Computed values

| formula | symmetry | case | method | remark | result | experimental value |
|---|---|---|---|---|---|---|
| Ta15Zn8CuN32 | P1, triclinic | - | DFT (r2SCAN) | - | ΔHf -0.8 eV atom⁻¹ | - |
| Sn8WO40S7 | C2, monoclinic | - | r2SCANh | - | V/N 13 Å³/atom | - |
| In9Co2K | P6/mmm, hexagonal | - | r2SCAN+rVV10 | - | equilibrium crystal shape (ECS) elongation 1; particle flatness (Wulff model) 1.1; proportion of the equilibrium particle surface occupied by the dominant facet type 44 %; weighted surface energy of the Wulff shape 0.88 J/m2; formation energy ΔEf for a 5 nm crystallite 0.044 eV atom⁻¹; sphericity of the Wulff shape 0.97 | - |
| La5Ge3 | P63/mcm, hexagonal | (0001) facet, same facet, different termination | DFT (r2SCAN) | - | surface energy per unit area 0.8 J/m2 | - |
| Ti3CaSr2O9 | P4/mmm, tetragonal | - | r2SCAN+rVV10 | - | V/N 12 Å³/atom | - |
| VZn2BiO6 | P-1, triclinic | - | DFT (r2SCAN) | - | ΔHf -1.9 eV atom⁻¹ | - |
| Hf4NiGe4 | C2/m | - | DFT (r2SCAN) | - | ΔHf -0.7 eV atom⁻¹ | - |
| RbCO2N5 | Cc, monoclinic | - | derived from HSE06, and from the study of self-trapping (r2SCAN, with the carrier's self-interaction removed), with any spin-orbit correction | - | calculated band gap (including any spin-orbit correction) minus the self-trapped hole level depth 2.27 eV | - |
| ZrRaO3 | Pm-3m, cubic | - | DFT (r2SCAN) | - | shear modulus 100 GPa; elastic modulus (E) 248 GPa | - |
| CdRe2Ti3 | P4/mmm, tetragonal | - | DFT (r2SCAN) | - | ρ 10.65 g/cm³; formation energy ΔEcp relative to the most competing phases 2 meV atom⁻¹; DOS at the Fermi level 0.71 per eV per atom | - |
| cubic MoF6 | Im-3m | - | HSE06+D3 | - | calculated VBM–CBM gap 6.3 eV | - |
| Nb2C | Pnma | (001) surface | DFT (r2SCAN) | - | vacuum work function 3.7 eV | - |
| ordered NiGe0.25Si0.75 | P21/m, monoclinic | - | r2SCAN, from the Fermi surface | - | directionally averaged Drude plasma energy 5.22 eV | - |
| MgBi2Te4 | R-3m, rhombohedral | - | r2SCAN+rVV10 | - | bulk modulus B 32 GPa | - |
| iron diiodide | P-3m1, trigonal | - | r2SCAN+rVV10 | the magnetic order is undecided | largest atomic magnetic moment 3.54 μB; saturation magnetic polarisation Js 0.00 T | ordered moment = 3.7 μB (CdI2 type, for Fe) |
| Sn2CuPr | Cmcm, orthorhombic | - | DFT (r2SCAN) | - | V/N 24 Å³/atom | - |